Computed values

| Formula | Space group | Case | Theory | Largest shift of a host atom [Å] |
|---|---|---|---|---|
| W2S3Se | P3m1, trigonal | neutral H_i, 24-atom cell | rev-vdW-DF2 | 0.085 |
| Cd4Mg2S5Te | P3m1, trigonal | neutral S_i, 48-atom cell | DFT (PBE) | 0.712 |
| GeSi3O8 | Pmmm, orthorhombic | neutral O_i, 36-atom cell | DFT (PBEsol) | 0.702 |
| In4P3As | R-3m | neutral O interstitial, 32-atom cell | DFT (PBEsol) | 0.852 |
| Ti3Co20B6 | Fm-3m | neutral Ti interstitial, 29-atom cell | DFT (PBE) | 0.122 |
| Ge5Si3 | P3m1, trigonal | neutral Kr_i, 32-atom cell | r2SCAN meta-GGA | 2.459 |
| MgZnO2 | P3m1, trigonal | neutral Mg_i, 32-atom cell | DFT (PBE) | 1.743 |
| YNbSi4 | Amm2 | neutral C interstitial, 30-atom cell | DFT (PBEsol) | 0.233 |
| ScInN2 | P-6m2, hexagonal | neutral In_i, 32-atom cell | DFT (PBEsol) | 0.469 |
| SnGeO4 | Cmmm, orthorhombic | neutral F_i, 24-atom cell | DFT (PBEsol) | 0.912 |
| WMoS2Se2 | P-6m2, hexagonal | neutral O_i, 24-atom cell | PBE+D3(BJ) | 1.388 |
| Ca3LaSi8 | P-4m2, tetragonal | neutral O_i, 24-atom cell | r2SCAN meta-GGA | 0.360 |
| Ta2VC3 | P-3m1 | neutral H interstitial, 24-atom cell | DFT (PBE) | 0.191 |
| hexagonal close-packed titanium | - | neutral O_i, 36-atom cell | DFT (PBE) | 0.041 |
| Mo6SbS8 | R-3 | neutral O interstitial, 30-atom cell | DFT (PBEsol) | 0.512 |
| hexagonal close-packed palladium | - | neutral N_i, 36-atom cell | DFT (PBEsol) | 0.068 |
| fluorite-type Al2Cu | Fm-3m, cubic | neutral N_i, 24-atom cell | DFT (PBEsol) | 0.341 |
| HfSi4C5 | I-4, tetragonal | neutral C_i, 40-atom cell | r2SCAN meta-GGA | 0.763 |
| InC | Fm-3m, cubic | neutral B_i, 32-atom cell | r2SCAN meta-GGA | 0.673 |
| Ge11Si | P3m1, trigonal | neutral Cu_i, 36-atom cell | DFT (PBEsol) | 0.062 |
| Mn2ZrTiO6 | R3, rhombohedral | neutral O_i, 40-atom cell | DFT (PBEsol) | 1.041 |
| SiGe5N8 | Pm | neutral Ge interstitial, 28-atom cell | DFT (PBEsol) | 0.458 |
| trigonal tellurium | - | neutral O_i, 27-atom cell | PBE+D3(BJ) | 0.417 |
| InAlO3 | R3m | neutral In interstitial, 35-atom cell | DFT (PBE) | 2.387 |